According to r2SCAN+rVV10, RuCp2 adsorbed on hydroxylated α-Al2O3(0001), with 15.3 bridging OH per nm² (coverage 0.73 per nm², intact) (remark: not checked against measurements) has an adsorption energy (negative if bound) of -0.83 eV. According to RPBE-D3//r2SCAN+rVV10, SiMe3(NMe2) adsorbed on bare α-MoO3(010) (coverage 0.77 per nm², reacted: split into SiC4H12N (on O) and CH3O (with O from the surface, unbound), 1 Si-C bond opened) (remark: not checked against measurements; other products may be lower) has a reactive adsorption energy from the gas (negative if exothermic) of -0.52 eV. According to r2SCAN+rVV10, Hf$_{0.5}$Zr$_{0.5}$O$_2$:Ba (Pca2₁, 3.12% cation-site substitution, 1.56% of O sites vacant for charge balance) ((111)-oriented film, ε = 0% (biaxial), one Zr$_{16}$Hf$_{15}$BaO$_{63}$ special quasirandom structure, monodomain, x1 along the long cell axis, x3 along P referenced to fluorite) (remark: not checked against measurements) has an elastic constant C11 of 373 GPa, an elastic constant C22 of 365 GPa, an elastic constant C33 of 365 GPa, an elastic constant C23 of 119 GPa, an elastic constant C13 of 110 GPa and an elastic constant C12 of 140 GPa. According to harmonic transition-state theory on r2SCAN+rVV10//rev-vdW-DF2, the HCOOH + Cl → HCOO + HCl reaction with all species adsorbed on Cu(111) (remark: the same calculation in rev-vdW-DF2 missed its lab check on barriers) has a log10 of the forward rate constant in s⁻¹ (200 °C, per site at unit coverages) of 4.8, a log10 of the forward rate constant in s⁻¹ (300 °C, per site at unit coverages) of 6.3, a log10 of the forward rate constant in s⁻¹ (400 °C, per site at unit coverages) of 7.3 and a log10 of the backward rate constant in s⁻¹ (300 °C, per site at unit coverages) of 12.0. According to LAK on r2SCAN geometries, an O vacancy holding one H (charge 0; with one electron trapped on metals) in amorphous InGaZnO4 (cooled at 3 K/ps) (remark: not checked against measurements; a learned potential made the glass; such forms are almost never the stable ones; most sites may ionize in a larger cell) has a standard deviation of the whole ESR pattern from In, Ga and H hyperfine splittings (mean over 6 sites) of 259.8 mT, a standard deviation of the whole ESR pattern from In, Ga and H hyperfine splittings (lowest of 6 sites) of 68.0 mT, a standard deviation of the whole ESR pattern from In, Ga and H hyperfine splittings (highest of 6 sites) of 797.1 mT and a scatter (1σ) of the standard deviation of the whole ESR pattern from In, Ga and H hyperfine splittings (over 6 sites) of 268.4 mT. At the DD-PBE0 on HSE06 geometries level, Cl on C's site next to interstitial O in 4H-SiC (P63mc) (4H polytype, charge 0, spin 1/2, on the quasi-cubic site of C, about Cs symmetry, nucleus: Si with 3 C at 1.85 Å, 1 Cl at 2.21 Å and 2 Si at 2.59 Å, with the most spin) (remark: the isotropic part lacks core polarization) shows an isotropic ²⁹Si hyperfine coupling a of -166 MHz and an axial ²⁹Si hyperfine coupling b (A∥ = a + 2b) of -44.3 MHz. According to r2SCAN, an O atom (bonded to 4 In; 3.80 Å from the defect) at interstitial H (charge +1; as a hydroxyl; nearest metals Zn at 2.4 Å, In at 2.5 Å, Zn at 2.6 Å, In at 2.6 Å and In at 2.7 Å) in amorphous In-Zn mixed oxide with a molar In-to-Zn ratio of 1:1 (remark: such values missed their lab check; a learned potential made the glass) has a quadrupole coupling C_Q of ¹⁷O of 1.55 MHz and a field-gradient asymmetry η of 0.54. At the HSE06 on r2SCAN geometries level, a Ga atom (neighbours O at 1.83, 1.86 and 1.86 Å; nearest metal Ga at 3.11 Å; 1.57 Å from the defect) with the most spin in its sphere at an O vacancy (charge +1; the missing O was bonded to 2 Ga and 1 Zn; nearest metals Ga at 1.6 Å, Zn at 1.9 Å, Ga at 2.5 Å, Ga at 3.0 Å and In at 3.5 Å) in In-Ga-Zn oxide (amorphous, 1:3:2 metal atomic ratio) (remark: a learned potential made the glass; it may ionize in a larger cell; this form is never the stable one in HSE06) shows a net s spin on the atom (in its PAW sphere) of 0.143 electrons, a net p spin on the atom (in its PAW sphere) of 0.115 electrons and a net d spin on the atom (in its PAW sphere) of 0.004 electrons. At the optB88-vdW//rev-vdW-DF2 level, dissociation of adsorbed SiFI2 into SiI2* and F* on Si-terminated NbSi2(10-12) (remark: not checked against measurements; the surface itself rearranges) shows a reaction energy (each species adsorbed separately) of 0.17 eV. According to PBEsol on HSE06 geometries, Be replacing Si ($\mathrm{Be_{Si}}$) in quartz (silicon(IV) oxide) (P3$_2$21) (charge -1, spin 1/2, about C1 symmetry, nucleus: Si with 4 O at 1.61 to 1.62 Å, 4.25 Å from the atom with the most spin) has a net spin on the atom (in its Voronoi cell) of 0.001 electrons. According to ωB97M-V/SMD//B3LYP-D4, the first transition state in the aqueous oxidation of the Si-Si bond of SiH3-SiH3 (a cluster model of silicon) by HO2⁻ (3 further explicit waters, etchant at 1 mol/L, multistep oxidation; at this point: Si-O forms) has a Si-Si Wiberg bond order (bond to the leaving group) of 0.99, an intrinsic atomic orbital charge on the central Si of 0.37 e and an intrinsic atomic orbital charge on the leaving Si of 0.45 e. According to B2GP-PLYP-D3(BJ)//ωB97X-D3(BJ), the gas-phase dissociative ionization e⁻ + WO2H(OiPr) → WO2H + OiPr⁺ (rearranged) + 2 e⁻ (remark: not checked against measurements) has a thermochemical threshold energy at 0 K of 10.90 eV. According to r2SCAN+rVV10, W_6 adsorbed on pristine CoSi$_2$(111) with an outermost Si-Co-Si trilayer (most stable flat-lying geometry) (remark: the flat form isn't level) has a shortest W-W distance within the cluster of 2.52 Å, a shortest distance to a surface Si atom of 2.42 Å, a net Bader charge on the cluster of 0.97 e, a net Hirshfeld spin moment on the cluster of 0.0 μB and an adhesion energy against the free cluster frozen in this shape (positive if bound) of 27.91 eV. At the DD-PBE0 level, single hydrogen atom at an oxygen vacancy site in a-Ga$_2$O$_3$ (averaged across sites) (remark: a learned potential made the glass; not checked against measurements) shows a lowest single-hop barrier (charge +1, from H on metal to a hydroxyl) of 1.43 eV and a lowest single-hop barrier (charge +1, H moves among the metals) of 1.66 eV. According to r2SCAN+rVV10, the band of the Ru-O stretch of O bonded to Mo and Ru (one mode per cell) at the reacting site after the step MoOCl4 → MoOCl3* + Cl* on adsorbate-free Ru(0001) (supercell cross-section 1.0 nm²) (remark: the product may have lower forms) has a mean length of the stretching bonds of 2.069 Å, a Cartesian force constant between the bond's two atoms (along the bond) of 6.7 eV/Å² and a share of the named motion in the band of 76 %. At the transition-state theory on ωB97M-V//r2SCAN+rVV10 level, the reaction HfCp2Cl2 → Hf(C5H5)2Cl* + Cl* (HfCp2Cl2 = dichlorobis(cyclopentadienyl)hafnium) on a-TiO$_2$ with an OH site density of 4.1 sites/nm² (surface cell area 1.46 nm², p = 10 Pa) (remark: r2SCAN+rVV10 missed its lab check on sticking probabilities; one patch of a glass that a learned potential made) shows a log10 of the rate constant of the reaction from the adsorbed state in s⁻¹ (250 °C) of 11.6. According to ωB97M-V/SMD//B3LYP-D4, the third intermediate in the aqueous cleavage of the Si-O bond of SiF3-OSi(OSiH3)3 (a cluster model of SiO2) by HF (3 further explicit waters, etchant at 1 mol/L, associative path; at this point: adduct) has a Si-O Wiberg bond order (bond to the leaving group) of 0.38, an intrinsic atomic orbital charge on the central Si of 2.00 e and an intrinsic atomic orbital charge on the leaving O of -0.83 e. At the r2SCAN-D4/SMD//B3LYP-D4 level, the aqueous cleavage of the Si-Cl bond of Si(OSiH3)(OH)2-Cl (a cluster model of SiO2 with leftover Cl) by F⁻ (with 3 extra explicit water molecules and 1 M etchant, via an associative route) (remark: this method missed its lab check) shows a Gibbs energy of the reactant complex relative to the separated reactants (25 °C) of -3.5 kJ/mol, a Gibbs energy of the first transition state relative to the separated reactants (Si-F forms, 25 °C) of 19.7 kJ/mol, a Gibbs energy of the intermediate relative to the separated reactants (adduct, 25 °C) of -10.3 kJ/mol, a Gibbs energy of the second transition state relative to the separated reactants (Si-Cl breaks, 25 °C) of -9.3 kJ/mol and a Gibbs energy of the product complex relative to the separated reactants (25 °C) of -74.6 kJ/mol. According to r2SCAN, an O atom (bonded to 2 In and 2 Zn; 2.90 Å from the defect) at an O vacancy holding one H (charge -1; as H on metal; the missing O was bonded to 2 In, 1 Ga and 1 Zn; nearest metals In at 1.8 Å, In at 1.9 Å, In at 2.7 Å, In at 3.3 Å and Ga at 3.6 Å) in In-Ga-Zn oxide (amorphous, 5:1:3 metal atomic ratio) (remark: not checked against measurements; a learned potential made the glass; it may ionize in a larger cell; metals trap two of the electrons, and in HSE06 such forms are almost never as stable as charge +1; without the cell's charged background, about 0.2 eV higher per unit of positive charge; with the core hole its sign may differ) has an initial-state O 1s binding-energy shift (relative to its element's mean in the defect-free film) of -0.29 eV and an initial-state O 1s binding-energy shift (relative to the same atom without the defect) of -0.11 eV. According to PBEsol on HSE06 geometries, a Re interstitial defect ($\mathrm{Re_{i}}$) in diamond cubic elemental silicon (Fd$\bar{3}$m) (charge 0, spin 1/2, about D2 symmetry, nucleus: Si with 4 Si at 2.32 to 2.39 Å and 1 Re at 2.45 Å, 2.45 Å from the atom with the most spin, mean of 4 alike) (remark: not a gapped ground state in this method; sensitive to the k-mesh) has a net spin on the atom (in its Voronoi cell) of 0.065 electrons. At the r2SCAN+rVV10//rev-vdW-DF2 level, the dissociation of Al(N(CH$_3$)$_2$)2(acac)* into Al(N(CH$_3$)$_2$)(acac)* and N(CH$_3$)$_2$* on Al/Ni-terminated NiAl(110) (acac: acetylacetonate) (remark: the same calculation in rev-vdW-DF2 missed its lab check) shows an activation barrier from the adsorbed reactant of 0.25 eV and an energy of the transition state relative to the gas-phase reactant of -2.00 eV. At the r2SCAN level, a Ga atom (neighbours O at 1.83, 1.88 and 1.95 Å; H at 1.57 and 1.98 Å; nearest metal Zn at 3.02 Å; 1.57 Å from the defect) at an O vacancy holding two H (charge 0; as two H on metals; the missing O was bonded to 3 Ga; nearest metals Ga at 1.8 Å, Ga at 2.0 Å, Ga at 2.4 Å, Ga at 2.8 Å and Zn at 3.2 Å) in In-Ga-Zn oxide (amorphous, 1:4:1 metal atomic ratio) (remark: not checked against measurements; a learned potential made the glass; with the core hole its sign may differ) shows an initial-state Ga 1s binding-energy shift (relative to its element's mean in the defect-free film) of 0.13 eV and an initial-state Ga 1s binding-energy shift (relative to the same atom without the defect) of -0.11 eV. According to CCSD(T)//PBE0-D3(BJ), the gas-phase reaction Ga(OMe)3 + H2O → Ga(OH)(OMe)2 + MeOH (remark: not checked against measurements) has a reaction enthalpy at 298 K of -1.4 kJ/mol. At the HSE06 ΔSCF level, an O atom (bonded to 2 Si at 1.63 to 1.64 Å with an angle of 136°; 2.5 Å from the defect's centre; 0.6 Å into the amorphous SiO2 from the Si/SiO2 interface at the channel's upper face) at interstitial H (charge +1; 1.3 Å into the amorphous SiO2 from the Si/SiO2 interface at the channel's upper face) in a stack of HfO$_2$/SiO$_2$ (IL)/Si(001) (remark: atoms' shifts narrowly missed their lab check; one small model of the interface; not converged with the cell's size) shows a core-level O 1s binding-energy shift (relative to the mean line inside the amorphous SiO2 on the channel's upper face without the defect) of -0.30 eV.